Y2Mo4O15 (space group P21/c, No. 14), Cl(O), site 4e at 0.28 0.65 0.08 by r²SCAN with HSE06 band edges → (+/0) level relative to the valence band maximum 3.52 eV, (+/0) level's depth below the conduction band minimum 1.28 eV
CdZnGe2P4 (space group I-4, No. 82), O(P) by HSE (remark: further charges may be stable) → (+/−) level relative to the valence band maximum 1.02 eV, (+/−) level's depth below the conduction band minimum 0.83 eV
HfO2 (space group Pca21), Y on Hf's site next to a vacancy of O by HSE → (−/3−) level relative to the valence band maximum 5.47 eV, (−/3−) level's depth below the conduction band minimum 0.61 eV
monoclinic zirconium(IV) oxide, Ag(Zr) by HSE → (+/0) level relative to the valence band maximum 0.65 eV, (+/0) level's depth below the conduction band minimum 4.61 eV, (0/−) level relative to the valence band maximum 0.79 eV, (0/−) level's depth below the conduction band minimum 4.46 eV, (−/2−) level relative to the valence band maximum 2.03 eV, (−/2−) level's depth below the conduction band minimum 3.23 eV